First-principles data

* cesium hexachlorostannate (Fm-3m), neutral chlorine vacancy defect (v_{Cl}), 36-atom cell: DFT-PBEsol (remark: doubtful: the moment doesn't fit the electron count, so bands are partly filled on this k-mesh) net magnetic moment of the simulation cell (spin only) 0.750 Bohr magnetons, maximum local spin moment 0.265 Bohr magnetons
* H4MnO2Cl2 (C2/m), substitutional aluminum on the manganese site (Al_{Mn}), 1 in 4: DFT-PBEsol (remark: not the ground state) net magnetic moment of the simulation cell (spin only) 14 Bohr magnetons, maximum local spin moment 3.803 Bohr magnetons
* Si2CO6 (C2), substitutional boron on the carbon site (B_{C}), 25% B: DFT (LDA) net magnetic moment of the simulation cell (spin only) 0.946 Bohr magnetons, maximum local spin moment 0.124 Bohr magnetons
* InAl5N6 (P3m1), substitutional carbon on the nitrogen site (C_{N}) (site 4 of 6), 16.7% C: DFT-PBE (remark: doubtful) net magnetic moment of the simulation cell (spin only) 0.284 Bohr magnetons, maximum local spin moment 0.150 Bohr magnetons
* SnPtS4 (P3m1), substitutional chromium on the platinum site (Cr_{Pt}), 1 in 4: rev-vdW-DF2 net magnetic moment of the simulation cell (spin only) 2.001 Bohr magnetons, maximum local spin moment 2.573 Bohr magnetons
* BiFeO2S (P4mm), neutral iron on the bismuth site (Fe_{Bi}), 30-atom cell: DFT-PBE net magnetic moment of the simulation cell (spin only) 5 Bohr magnetons, maximum local spin moment 3.572 Bohr magnetons
* W3MoS8 (P-6m2), neutral copper at an interstitial site (Cu_{i}), 48-atom cell: PBE+D3(BJ) (remark: doubtful) net magnetic moment of the simulation cell (spin only) 0.000 Bohr magnetons, maximum local spin moment 0.000 Bohr magnetons
* BaSrTi2O6 (Cm), neutral O vacancy (site 2 of 4), 30-atom cell: DFT-PBE net magnetic moment of the simulation cell (spin only) 0.000 Bohr magnetons, maximum local spin moment 0.000 Bohr magnetons